Simulation summary

PtTi$_2$Ba$_4$O$_{10}$ (space group Cmce, No. 64), under uniaxial strain of +1% in the [010] direction / PBE / theoretical band gap: 2.0 eV
MoSi2-type CuHf$_2$ (space group I4/mmm, No. 139), (001)-plane biaxial strain: +1.6% / vdW-DF-C09 (remark: without LO-TO splitting) / highest zone-center phonon frequency: 165 cm⁻¹
ordered Sn$_{1.5}$Ge$_{1.5}$N$_4$ (space group Pm, No. 6), (001)-plane biaxial strain: -3% / LDA / mean electron effective mass: 0.20 electron masses
MnCdTe$_2$ (space group P$\bar{3}$m1, No. 164) / PET-OMat-S (machine-learned potential) / formation energy: -0.2 eV per atom
tetragonal WSi$_2$ (space group I4/mmm, No. 139), uniaxially strained by -2.25% along [100], zero transverse strain / rSCAN / density of states within about 0.2 eV of the Fermi level: 0.073 states/eV per atom / energy relative to the unstrained cell: 9.967 meV/atom / uniaxial stress, positive in tension: -10.96 GPa
Co$_6$TaTi (space group P4/mmm, No. 123), +3.38% [110]/[001] shear strain / LDA / mean distance to the nearest neighbour: 2.449 Å / shortest distance from Ta to its first shell of neighbours: 2.489 Å / longest distance from Ta to its first shell of neighbours: 2.544 Å
CuNi3In2 (space group P-6m2), -0.5% biaxial strain in the (0001) plane / SevenNet-l3i5 (machine-learned potential) / energy relative to the unstrained cell: 0.574 meV/atom / mean in-plane stress, positive in tension: -1.156 GPa
AlGaO$_3$ (space group Cm, No. 8), pressure: 3 GPa / PBEsol / mean electron effective mass: 0.32 electron masses
GeSc$_2$Te$_4$ (space group R$\bar{3}$m, No. 166) / r²SCAN+D3(BJ) / density of states within about 0.2 eV of the Fermi level: 0.740 states/eV per atom
InP / GW (G0W0 from PBE) / theoretical band gap: 1.2 eV [expt.: band gap 1.35 eV (300 K)]
SnSi3Ge4 (space group Cm), -1.5% biaxial strain in the (100) plane / PET-OMat-S (machine-learned potential) / volume: 23 Å³ per atom
IrPt2Te6 (space group C2/m) / LDA / density of states within about 0.2 eV of the Fermi level: 0.235 states/eV per atom
BiLiBr$_4$, nanosheet / HSE06 / ionization potential: 7.6 eV
Cu$_5$Ni$_3$Pt$_2$ (space group C2/m, No. 12), under uniaxial strain of +3% in the [100] direction / EAM (force field) / volume: 12 Å³ per atom
TlBiS2 (space group R-3m), -3.6% uniaxial strain along [11-20] / PET-OMat-S (machine-learned potential) (remark: without LO-TO splitting) / highest zone-center phonon frequency: 240 cm⁻¹
ordered Sc$_{0.75}$Al$_{0.25}$N (space group Cmmm, No. 65), under uniaxial strain of -1% in the [001] direction / PBEsol / energy relative to the unstrained cell: 1.347 meV/atom / uniaxial stress, positive in tension: -4.146 GPa
Nb$_2$CSn MAX phase (space group P6$_3$/mmc, No. 194) / LDA (VWN) / density of states within about 0.2 eV of the Fermi level: 0.441 states/eV per atom
SbB2N3 (space group P-3m1) / LDA / hole mass (harmonic mean over directions): 0.581 m_e
ordered Sn$_{0.5}$Ge$_{0.5}$Se$_2$ (space group P2/m, No. 10), (100)-plane biaxial strain: -1.5% / PBE+D3(BJ) / mean in-plane stress, positive in tension: -1.825 GPa
Sb$_2$Se (space group P4/nmm, No. 129) / PBE+D3(BJ) / lattice constant a: 3.588 Å / lattice constant c: 11.83 Å / density: 7.030 g/cm³ / mean distance to the nearest neighbour: 2.933 Å
ordered Ge$_{1.5}$Si$_{1.5}$N$_4$ (space group C2, No. 5), uniaxially strained by +1% along [100], zero transverse strain / PET-MAD-S 1.6 (machine-learned potential) / energy relative to the unstrained cell: 1.473 meV/atom / uniaxial stress, positive in tension: 4.547 GPa
In2GaAlAs4 (space group Pm) / revTPSS / theoretical smallest direct gap: 0.447 eV
ordered BeI$_{1.25}$Br$_{0.75}$ (space group P1, No. 1), pressure: 1.5 GPa / r²SCAN+rVV10 (remark: doubtful) / hole mass (harmonic mean over directions): 1.785 m_e
FeLaSi (space group P4/nmm, No. 129), pressure: 15 GPa / PBE / volume: 17 Å³ per atom
MoCrN$_2$ (space group P$\bar{3}$m1, No. 164) / optB88-vdW (remark: doubtful: it includes the strain energy of another functional's geometry) / formation energy: -0.8 eV per atom
BiF4Na (space group R-3m) / r2SCAN / density: 5.749 g/cm³ / mean distance to the nearest neighbour: 2.338 Å / lattice constant a: 4.063 Å / mean distance from the Bi site to its 8 nearest neighbours: 2.371 Å
Sc$_2$AsN (space group Cm, No. 8) / PBEsol / volume: 19 Å³ per atom
NiNa$_2$F$_6$ (space group Fm$\bar{3}$m, No. 225) / HSE06 / theoretical band gap: 4.0 eV
TiSiO$_4$ (space group Cmmm, No. 65) / PBEsol / lattice constant a: 6.225 Å / lattice constant b: 6.283 Å / lattice constant c: 2.780 Å / density: 4.274 g/cm³ / mean distance to the nearest neighbour: 1.822 Å
WSe$_2$, nanosheet, both in-plane lattice constants changed by +4% / HSE06 / theoretical smallest direct gap: 1.639 eV
ordered Cd$_{0.25}$Zn$_{0.75}$S$_{0.75}$Se$_{0.25}$ (space group Pm, No. 6), (001)-plane biaxial strain: +1.5% / PBEsol / energy relative to the unstrained cell: 3.129 meV/atom / mean in-plane stress, positive in tension: 1.704 GPa
CuIn2Te4 (space group I-4), +2% biaxial strain in the (100) plane / MACE-MPA-0 (machine-learned potential) / volume: 34 Å³ per atom